Computed values

According to BEEF-vdW, an Ir-on-Pt substitution (Ir(Pt)) (site 5 of 6) in Pt6Pd4Si5 (C2) (1 out of 12) has an electronic DOS in a window of about ±0.4 eV centered on the Fermi energy of 0.384 states/eV per atom.